| Compound | Symmetry | System | Theory | Result |
|---|---|---|---|---|
| monoclinic Ba3In4Sn7 | C2/m, monoclinic | - | r2SCAN meta-GGA | bandgap calculated with spin–orbit coupling (SOC) 0.00 eV |
| tetragonal Ag3Au12Zn | P4/mmm, tetragonal | - | r2SCAN meta-GGA | L* 89; colour parameter a* 6; CIELAB b* (+ yellow, − blue) 31; CIELAB chroma C* 32 |
| orthorhombic ScB12C2 | Imma, orthorhombic | - | r2SCAN meta-GGA | theoretical energy band gap 0.00 eV |
| tetragonal Tl2NbOF5 | I4mm, tetragonal | - | r2SCAN+rVV10 | enthalpy of formation -2.70 eV atom⁻¹ |
| Ba2Sr2BiSbO | I4mm | - | r2SCAN+rVV10 | electron effective mass m* 0.22 m_0 |
| tetragonal HfRuIr2 | P4/mmm, tetragonal | 99Ru Mössbauer parameters | r2SCAN meta-GGA | δ_IS (Ru, rel. to Ru metal) -0.15 mm/s; quadrupolar coupling constant at the Ru nucleus 0.14 mm/s; main component V_zz of the EFG tensor at Ru 1.82 ×10²¹ V/m²; EFG asymmetry parameter η at the Ru site 0.00 |
| cubic MgZrPt2 | Fm-3m, cubic | - | r2SCAN meta-GGA | R(450 nm) 37 %; R(550 nm) 36 %; R(633 nm) 52 %; R(650 nm) 57 % |
| LaPdSi3 | I4mm | - | r2SCAN meta-GGA | free-carrier plasma frequency 4.70 eV; rms Fermi velocity ⟨v_F²⟩^(1/2) 7.81 ×10⁵ m/s; figure of merit ρ_0λ 18.7 ×10⁻¹⁶ Ω m²; plasma frequency along the direction where it is lowest 2.53 eV; largest principal plasma frequency 5.47 eV; ρλ along the most favorable axis 14.4 ×10⁻¹⁶ Ω m² |